First-principles data

crystal & space group & case & functional & remark & result & experimental value \\
\hline
BaTaS3 & P63/mmc & - & PBEsol & - & DOS near EF (about ±0.2 eV) 0.322 states/eV per atom & - \\
Co6PtMn & P4/mmm & - & SevenNet-0 (machine-learned potential) & without LO-TO splitting & ω_max(Γ) 209 cm⁻¹ & - \\
RbNiP3O9 & R3 & using the KNiP3O9 cell parameters & PBE & - & mean NN distance 1.661 Å; average of the 9 shortest interatomic distances from the Rb site 2.959 Å & - \\
Al2AsSb & Cm & under biaxial strain of +1.6% in the (100) plane & PBE & - & theoretical electronic band gap 0.62 eV & - \\
wurtzite AlAs & - & using the GaAs cell parameters & HSE06 & - & theoretical electronic band gap 2.46 eV & unstrained AlAs (F-43m): band gap = 2.16 eV (298 K) \\
Bi2VPO8 & I-4 & - & PBEsol & - & theoretical Eg^dir 2.235 eV & - \\
Li2Be2CTe & P4mm & at 15 GPa & PET-OMat-S (machine-learned potential) & - & mean atomic volume 10.9 Å³/atom & - \\
PtSeTe & P3m1 & P3m1 configuration, 75% heteroatomic pairs & optB88-vdW & - & DOS near EF (about ±0.4 eV) 0.352 states/eV per atom & - \\
SnC & Pnnm & - & PBEsol & - & DOS near EF (about ±0.2 eV) 0.102 states/eV per atom & - \\
PdPt3SiGe3 & Pm & under biaxial strain of -1.5% in the (001) plane & r²SCAN & - & mean atomic volume 15.8 Å³/atom & - \\
Cs2CdPbBr6 & Fm-3m & under biaxial strain of +1% in the (001) plane & PBEsol & - & average electron effective mass 0.26 m0 & - \\
Si3GeSn2 & Imm2 & uniaxially strained by +2% along [010] & PBE & - & total energy per atom referenced to zero strain 3.222 meV atom⁻¹; applied uniaxial stress (σ > 0 for tension) 1.938 GPa & - \\
SrMg2N2 & P-3m1 & under biaxial strain of -2.4% in the (0001) plane & PBE & - & static dielectric constant κ 19.4 & - \\
Ba2AlTaO6 & Fm-3m & - & GW (G0W0@PBE) & - & theoretical electronic band gap 5.21 eV & - \\
CeGa3B3 & R3m & - & MACE-MPA-0 (machine-learned potential) & - & softest optical mode frequency at q = 0 (negative if unstable) -43.69 cm⁻¹ & - \\
Ta2TiC3 & Immm & under biaxial strain of -0.5% in the (010) plane & SevenNet-0 (machine-learned potential) & - & mean atomic volume 10.8 Å³/atom & - \\